Simulation summary

crystal, symmetry, method, remark, formation energy [eV/atom]
GaIr7, Fm-3m, GGA-PBEsol, -, -0.07
Au3Cu3In5Pd, P3m1, DFT-LDA, -, -0.07
TaRuP, Pnma, PET-OMat-S (machine-learned potential), -, -0.77
CuS2SeSrY, Cmcm, PET-OMat-S (machine-learned potential), -, -1.64
Sc3Tl, Pm-3m, vdW-DF-cx, -, -0.22
Cu2GeSb2SiZr2, P-4m2, DFT-LDA, -, -0.47
HfInS2, R-3m, DFT-LDA, doubtful: it includes the strain energy of another functional's geometry, -1.23
Au5Ga3, P4/mmm, MACE-MPA-0 (machine-learned potential), -, -0.12
ordered W0.75Mo0.25N, Fmm2, GGA-PBEsol, -, -0.36
KLi3H4Se4, P2, MS2, doubtful: it includes the strain energy of another functional's geometry, -0.68
MoPd4, I4/mmm, HSE06 hybrid DFT, -, -0.10
CaMgO10V4, Amm2, r²SCAN+rVV10, doubtful: it includes the strain energy of another functional's geometry, -2.81
Sc3AsSeS, Imm2, MS-B86bl, -, -1.64
V5Mo, P-3m1, MACE-MPA-0 (machine-learned potential), -, -0.05
Mg2Ge3, Pnnm, GGA-PBEsol, -, 0.03
Pt4Sc5Si, P4/mmm, HSE06 hybrid DFT, doubtful: it includes the strain energy of another functional's geometry, -1.21
AgMg4Ni2Rh, R-3m, SCAN+rVV10, doubtful: it includes the strain energy of another functional's geometry, -0.26
RbCuCrTe2, I-4m2, r2SCAN meta-GGA, -, -0.59
Co3Fe2Pt, P3m1, OFR2, doubtful: it includes the strain energy of another functional's geometry, 0.06
Cu2GaRhSc4, R-3m, PET-OMat-S (machine-learned potential), -, -0.56
S4Sc3, Cmmm, SCAN, doubtful: it includes the strain energy of another functional's geometry, -2.27
CdIP, Cmcm, DFT-LDA, doubtful: it includes the strain energy of another functional's geometry, -0.36
NiP2PdZr4, Pm, r2SCAN meta-GGA, -, -1.07
V3Ru2, P4/mmm, SevenNet-0 (machine-learned potential), -, -0.27
Ge2Y, P6/mmm, HSE06 hybrid DFT, doubtful: it includes the strain energy of another functional's geometry, -0.52
Mo3NbSe6Te2, P3m1, mBEEF, doubtful: it includes the strain energy of another functional's geometry, -0.53
CoPt7Si2, I4/mmm, MS0, doubtful: it includes the strain energy of another functional's geometry, -0.52
ordered Ba0.8Sr0.2O, I4/m, r2SCAN meta-GGA, -, -2.79
AgFePt2, P4/mmm, r²SCAN+rVV10, -, -0.22
PtAuPb2, P-3m1, PET-OMAD-S (machine-learned potential), -, -0.11
CaMg2MnSe4, Fmmm, MACE-MPA-0 (machine-learned potential), -, -1.19
Rh5CoAl6, Cmmm, optB86b-vdW, doubtful: it includes the strain energy of another functional's geometry, -0.98